r²SCAN gives Cu2O3 (Cmmm) a mean Cu on-site force constant of 322 N/m and a mean O on-site force constant of 205 N/m.
r²SCAN predicts that antiperovskite Ca3BiN has a mean Ca on-site force constant of 86 N/m, a mean Bi on-site force constant of 70 N/m and a mean N on-site force constant of 111 N/m.
r²SCAN predicts that orthorhombic Ni3B (Cmcm) has a mean Ni on-site force constant of 179 N/m and a mean B on-site force constant of 162 N/m.
r²SCAN+U gives orthorhombic CuFeO(PO4) (Pnma) a mean Cu on-site force constant of 199 N/m, a mean Fe on-site force constant of 250 N/m, a mean P on-site force constant of 977 N/m and a mean O on-site force constant of 317 N/m.
r²SCAN+U predicts that rhombohedral Ag3CrF6 (R-3c) has a mean Ag on-site force constant of 54 N/m, a mean Cr on-site force constant of 438 N/m and a mean F on-site force constant of 101 N/m.
r²SCAN gives cubic ZrPtGe (F-43m) a mean Zr on-site force constant of 223 N/m, a mean Pt on-site force constant of 194 N/m and a mean Ge on-site force constant of 134 N/m.
r²SCAN gives Ti2Sn (P63/mmc) a mean Ti on-site force constant of 129 N/m and a mean Sn on-site force constant of 169 N/m.
r²SCAN+rVV10 gives monoclinic Ba2GaAsO (P2_1/m) a mean Ba on-site force constant of 75 N/m, a mean Ga on-site force constant of 123 N/m, a mean As on-site force constant of 65 N/m and a mean O on-site force constant of 113 N/m.
r²SCAN+rVV10 gives orthorhombic C4H14F5N2Sc (Ibam) a mean N on-site force constant of 985 N/m, a mean H on-site force constant of 240 N/m, a mean Sc on-site force constant of 321 N/m, a mean C on-site force constant of 828 N/m and a mean F on-site force constant of 93 N/m.
r²SCAN gives cubic ScCo3C (Pm-3m) a mean Sc on-site force constant of 132 N/m, a mean Co on-site force constant of 161 N/m and a mean C on-site force constant of 263 N/m.
r²SCAN+U gives triclinic MnInCr2O6 (P1) a mean Mn on-site force constant of 282 N/m, a mean In on-site force constant of 278 N/m, a mean Cr on-site force constant of 343 N/m and a mean O on-site force constant of 216 N/m.
r²SCAN gives AgMnCr4Se8 (F-43m) a mean Ag on-site force constant of 78 N/m, a mean Mn on-site force constant of 105 N/m, a mean Cr on-site force constant of 144 N/m and a mean Se on-site force constant of 123 N/m.
r²SCAN gives MnP-type RuP a mean Ru on-site force constant of 222 N/m and a mean P on-site force constant of 209 N/m.
r²SCAN+rVV10 gives monoclinic Rb2SiS3 (C2/m) a mean Rb on-site force constant of 30 N/m, a mean Si on-site force constant of 309 N/m and a mean S on-site force constant of 135 N/m.
r²SCAN predicts that hcp Al (P63/mmc) has a mean Al on-site force constant of 86 N/m.
r²SCAN predicts that cubic Bi12TiO20 (I23) has a mean Bi on-site force constant of 219 N/m, a mean Ti on-site force constant of 526 N/m and a mean O on-site force constant of 151 N/m.